First-principles data

Crystal  Space group  Case  Method  Remark  Result
α-cristobalite SiO2(101) with 4.9 single silanols per nm²  -  reaction O-Mn(C5H5)* + N2H4 → O-Mn(NHNH2)* + CpH (co-reactant's ligand exchange; following O-H* + MnCp2 → O-Mn(C5H5)* + CpH; the grafted Mn is bonded to one O and one OH of the surface), 1.63 nm² cell  RPBE//r2SCAN+rVV10  not checked against measurements; other bonds change too; the reference surface isn't in its lowest form  reaction energy (from the separated reactants to the separated products) 0.29 eV; reaction energy (from the separated reactants to the adsorbed products, before desorption) 0.09 eV; desorption energy of the gaseous product 0.20 eV
HfC  Fm-3m  (111) surface, 16.1 Å slab, with a stepped cut in a cell of 6.56 × 6.56 Å at 60°  r2SCAN  r2SCAN probably overstates the clean faces' magnetism; may depend on the slab's thickness  work function (the lower of its 2 distinct values) 4.72 eV; work function (the higher of its 2 distinct values) 4.90 eV
rhodium  Fm3̄m, cubic  isolated 1.21 nm thick (110) slab, 9 atomic layers, with 9.8 N atoms/nm² adsorbed in an ordered layer on the top face  r2SCAN  magnetic here, unlike the bulk, perhaps spuriously; functionals differ widely on its moments  largest atomic magnetic moment 0.79 μB; lowest atomic magnetic moment (negative if opposed to the largest) -0.26 μB; net sum of the atomic magnetic moments (per 10-atom cell) 0.65 μB
baddeleyite-type hafnium oxide  -  substitutional Y on the Hf site next to substitutional N on the O site (YHf–NO), charge -1, spin 1/2, on the O site with 4 Hf at a mean 2.20 Å, about C1 symmetry, nucleus: O with 2 Hf at 2.00 to 2.08 Å and 1 Y at 2.16 Å, 2.67 Å from the atom with the most spin  HSE06  this charge is never the stable one  net p spin on the atom (in its PAW sphere) 0.021 electrons